Calculated properties

With r2SCAN, we obtain for MnRu2Li (R-3m, rhombohedral) an average DOS within approximately ±0.4 eV of the Fermi level of 0.952 states/eV per atom and a maximum local spin moment of 2.344 μ_B.

With HSE06, we obtain for MgMnRh2 (R-3m, rhombohedral) an average DOS within approximately ±0.4 eV of the Fermi level of 0.346 states/eV per atom and a maximum local spin moment of 4.275 μ_B.

With HSE06, we obtain for HfTaNb2Ni4Si8 (I4mm, tetragonal) (no spin) an average DOS within approximately ±0.4 eV of the Fermi level of 0.458 states/eV per atom.

Calculations on FePt3Ni2 (P-1, triclinic) (C2/m order) with PBEsol yield an average DOS within approximately ±0.4 eV of the Fermi level of 1.095 states/eV per atom, a DOS spin polarization near EF of -39.58 % and a maximum local spin moment of 2.983 μ_B.

With PBEsol, we obtain for Y3Co7Pt2 (R-3m, rhombohedral) an average DOS within approximately ±0.4 eV of the Fermi level of 1.209 states/eV per atom, a DOS spin polarization near EF of -53.94 %, a Hill-averaged shear modulus GH of 48.16 GPa, an isotropic Young's modulus in the Voigt–Reuss–Hill (VRH) scheme of 131.0 GPa, a C11 of 235.7 GPa and a C12 of 134.4 GPa.

Calculations on Nb3Si5C8 (P3m1, trigonal) (at 2 GPa) with PBEsol yield an average DOS within approximately ±0.4 eV of the Fermi level of 0.350 states/eV per atom.

Calculations on AlB2-type WB2 (P6/mmm, hexagonal) with LDA yield an average DOS within approximately ±0.4 eV of the Fermi level of 0.440 states/eV per atom.

Calculations on MnRu2Ga (R-3m, rhombohedral) (+1.5% biaxial strain in the (10-10) plane) with MS-PBEl yield an average DOS within approximately ±0.4 eV of the Fermi level of 0.485 states/eV per atom and a maximum local spin moment of 2.757 μ_B.

Calculations on HfNb3O8 (R-3m) (-1% biaxial strain in the (0001) plane) with HSE06 yield an average DOS within approximately ±0.4 eV of the Fermi level of 0.663 states/eV per atom.

Calculations on NiSe2 (Pa-3, cubic) with HSE06 yield an average DOS within approximately ±0.4 eV of the Fermi level of 0.308 states/eV per atom.

Calculations on W3Se4 (P63/m, hexagonal) (on the lattice of Nb3Se4) with optB88-vdW (remark: doubtful: the average over energy may be far from the value at the Fermi level itself, and can even change the other way) yield an average DOS within approximately ±0.4 eV of the Fermi level of 0.675 states/eV per atom.

Calculations on Pb5Se4Te (P3m1) (on the lattice of Hg5Se4Te) with r2SCAN yield an average DOS within approximately ±0.4 eV of the Fermi level of 0.259 states/eV per atom.

Calculations on AuSnSb (P4/nmm, tetragonal) with revTPSS (remark: doubtful) yield an average DOS within approximately ±0.4 eV of the Fermi level of 0.332 states/eV per atom.

With PBEsol, we obtain for LaTeO (Cmce) (+1.5% biaxial strain in the (001) plane, other dimensions held) an average DOS within approximately ±0.4 eV of the Fermi level of 0.229 states/eV per atom, an E_strain of 5.195 meV/atom and a mean in-plane normal stress in the tension-positive convention of 2.463 GPa.

Calculations on TiAlO3 (Pnma, orthorhombic) (+4.5% biaxial strain in the (001) plane, other dimensions held) with WC yield an average DOS within approximately ±0.4 eV of the Fermi level of 0.387 states/eV per atom, a DOS spin polarization near EF of 98.17 % and a maximum local spin moment of 0.815 μ_B.

With r²SCAN+SOC, we obtain for Cu3IrCd8 (Pm-3m, cubic) an average DOS within approximately ±0.4 eV of the Fermi level of 0.383 states/eV per atom.

With SCAN+rVV10, we obtain for Sc3Sb2Te (C2/m, monoclinic) (C2/m order) an average DOS within approximately ±0.4 eV of the Fermi level of 0.432 states/eV per atom.

With BLYP, we obtain for Fe3PdPtNi7 (Pmmm) an average DOS within approximately ±0.4 eV of the Fermi level of 0.902 states/eV per atom, a DOS spin polarization near EF of -61.62 % and a maximum local spin moment of 2.934 μ_B.

Calculations on FrCrF6 (R-3m, rhombohedral) (no spin) with vdW-DF2 (remark: doubtful: the average over energy may be far from the value at the Fermi level itself, and can even change the other way) yield an average DOS within approximately ±0.4 eV of the Fermi level of 1.029 states/eV per atom.

Calculations on Ca2CrO4 (I4/mmm, tetragonal) (spins alternating (001) planes) with PBEsol yield an average DOS within approximately ±0.4 eV of the Fermi level of 0.309 states/eV per atom, a maximum local spin moment of 1.609 μ_B and an energy relative to the FM-initialized state of -7.59 meV per Cr atom.

Calculations on Ta2CrGe3C6 (P3m1, trigonal) with PBEsol yield an average DOS within approximately ±0.4 eV of the Fermi level of 0.328 states/eV per atom, a DOS spin polarization near EF of 11.70 %, a Hill-averaged shear modulus GH of 88.17 GPa, an isotropic Young's modulus in the Voigt–Reuss–Hill (VRH) scheme of 228.8 GPa, a C11 of 361.8 GPa and a C12 of 121.8 GPa.

With r2SCAN, we obtain for Sc2Hf2Pd9Pt3 (Fmm2, orthorhombic) an average DOS within approximately ±0.4 eV of the Fermi level of 0.456 states/eV per atom and an E − E(I4/mmm ordering) of 3.628 meV/atom.

Calculations on SrNiIn (Pnma, orthorhombic) with HSE06 yield an average DOS within approximately ±0.4 eV of the Fermi level of 0.491 states/eV per atom.

With LDA, we obtain for Ge4Si5C3 (P3m1, trigonal) (-0.8% biaxial strain in the (0001) plane) an average DOS within approximately ±0.4 eV of the Fermi level of 0.144 states/eV per atom.